First-principles data

monoclinic lithium strontium plutonium selenide LiSrPuSe3 [P21/m, #11] | r2SCAN+rVV10 | net magnetization 0.36 T
monoclinic sodium manganese chloride Na3MnCl6 [P21/c, #14] | r2SCAN+U | net magnetization 0.20 T
hexagonal lanthanum gallium antimonide La10Ga3Sb3 [P-62m, #189] | r²SCAN | net magnetization 0.12 T | spin polarisation at the Fermi level 33 %
orthorhombic manganese vanadium oxide MnVO3 [Cmcm, #63] | r2SCAN+U | net magnetization 0.94 T
Mn6Ga2N [P4/mmm] | r²SCAN | net magnetization 0.72 T | spin polarisation at the Fermi level -2 %
hexagonal cobalt boride Co7B3 [P63mc, #186] | r²SCAN | net magnetization 1.24 T | spin polarisation at the Fermi level -46 %
CoAgZn6 [P4/mmm] | r²SCAN | net magnetization 0.14 T | spin polarisation at the Fermi level 4 %
monoclinic ZnVO(SeO3)2 [P21/c, #14] | r2SCAN+U | net magnetization 0.038 T